An O atom (bonded to 3 In and 1 Ga at 1.97 to 2.32 Å) in amorphous In-Ga oxide (In:Ga = 3:1) (defect-free, quenched sample 6) was studied in r2SCAN (remark: such values missed their lab check; a learned potential made the glass), where its quadrupole coupling C_Q of ¹⁷O equals 2.39 MHz and its field-gradient asymmetry η equals 0.55.